Computed values

Task: estimate the HSE06 result for CsRbCd2OSe2 [P-1].
Answer: mean distance from Rb to its 2 nearest neighbours 2.942 Å